DFT results

transition-state theory on ωB97M-V//r2SCAN+rVV10 predicts that tetrakis(ethylmethylamido)hafnium adsorbed on Cl- and NH-capped β-Si3N4(0001) (6.0 and 6.0 sites/nm², respectively) (1.50 nm² periodic slab, gas held at 10 Pa) (remark: not checked against measurements) has a log10 of the equilibrium fractional coverage by the intact molecule, ignoring reactions (250 °C) of -8.2.